Computed values

Calculations on D019 ZrNi₃ (space group P6₃/mmc) with r2SCAN yield an avg. Im ε_inter for λ from 800 to 2500 nm of 33.
Calculations on Zr₂CuZn₁₆ (space group R3m) with r2SCAN yield an avg. Im ε_inter for λ from 800 to 2500 nm of 39.
Calculations on Zr4SnC2Te (space group P-6m2) with r2SCAN yield an avg. Im ε_inter for λ from 800 to 2500 nm of 30.
Calculations on Mg₃Ni₂Sn₂ (space group R3̄m) with r2SCAN yield an avg. Im ε_inter for λ from 800 to 2500 nm of 18.
Calculations on Zr₂NiAl₃ (space group P6₃/mmc) with r2SCAN yield an avg. Im ε_inter for λ from 800 to 2500 nm of 33.
With r2SCAN, we obtain for Ba₂Pt₆ZnAs (space group C2/m) an avg. Im ε_inter for λ from 800 to 2500 nm of 22.
Calculations on Ag₃TeS (space group R3̄) with r2SCAN yield an avg. Im ε_inter for λ from 800 to 2500 nm of 17.
Calculations on Pd12AlSb3 (space group P4/mmm) with r2SCAN yield an avg. Im ε_inter for λ from 800 to 2500 nm of 36.
Calculations on ZrMoC₂ (space group R3̄m) with r2SCAN yield an avg. Im ε_inter for λ from 800 to 2500 nm of 35.
With r2SCAN, we obtain for TaCoSi (space group P21/m) an avg. Im ε_inter for λ from 800 to 2500 nm of 31.
With r2SCAN, we obtain for ScCoAl₃ (space group Pnma) an avg. Im ε_inter for λ from 800 to 2500 nm of 39.
With r2SCAN, we obtain for ZrTi₅C₃ (space group C2/m) an avg. Im ε_inter for λ from 800 to 2500 nm of 22.